Calculated properties

Au$_{2}$AgIn intermetallic in I$\bar{4}$m2, #119
functional: MGGAC
average DOS within approximately ±0.2 eV of the Fermi level: 0.281 states/eV per atom
mean carrier speed at the Fermi energy: 11.65 10⁵ m/s

Mg$_{8}$La intermetallic in I4/mmm, #139, (110)-oriented surface, 6.8-Å-thick slab
functional: mBEEF
average DOS within approximately ±0.2 eV of the Fermi level: 0.523 states/eV per atom

Pd$_{4}$Au$_{3}$ intermetallic in Immm, #71
functional: r²SCAN+D3(BJ)-ATM
average DOS within approximately ±0.2 eV of the Fermi level: 1.041 states/eV per atom

In$_{3}$AsSb$_{2}$ in C2/m, #12, (010)-oriented surface, 8.9-Å-thick slab
functional: HSE
average DOS within approximately ±0.2 eV of the Fermi level: 0.369 states/eV per atom

PdNi$_{4}$ intermetallic in C2/m, #12, (001)-oriented surface, 15.9-Å-thick slab
functional: GGA-PBEsol
average DOS within approximately ±0.2 eV of the Fermi level: 1.704 states/eV per atom
spin polarization P close to the Fermi level: -80.10 %
highest spin magnetic moment among all atomic sites: 0.787 μB

Sn5As4P in I4/mmm
functional: r²SCAN
remark: doubtful
average DOS within approximately ±0.2 eV of the Fermi level: 0.394 states/eV per atom

FeCo$_{4}$Ni$_{8}$ intermetallic in C2/m, #12, (100)-oriented surface, 7.8-Å-thick slab
functional: r²SCAN
average DOS within approximately ±0.2 eV of the Fermi level: 0.904 states/eV per atom
spin polarization P close to the Fermi level: -70.47 %
highest spin magnetic moment among all atomic sites: 3.056 μB

SrMgAg intermetallic, (100) slab, approximately 9 Å thick, indexed in the ordered unit cell, with Cd on the outermost Ag sites
functional: HSE
average DOS within approximately ±0.2 eV of the Fermi level: 0.667 states/eV per atom

Y3AsS2 in P-3m1
functional: r²SCAN-L
average DOS within approximately ±0.2 eV of the Fermi level: 0.384 states/eV per atom

lanthanum scandium bismuth phosphide (La$_{2}$Sc$_{2}$Bi$_{2}$P) in I4/mmm, #139, (100)-oriented surface, 9.7-Å-thick slab
functional: r²SCAN
average DOS within approximately ±0.2 eV of the Fermi level: 1.088 states/eV per atom

BaPt$_{4}$Al$_{4}$ intermetallic, (101) slab, approximately 8 Å thick, indexed in the ordered unit cell, with Zn on the outermost Al sites
functional: DFT-LDA
remark: doubtful
average DOS within approximately ±0.2 eV of the Fermi level: 0.501 states/eV per atom

Ta3Nb3Pt2 in R32, (10-10) surface, 10.5 Å film
functional: r²SCAN+SOC
average DOS within approximately ±0.2 eV of the Fermi level: 0.952 states/eV per atom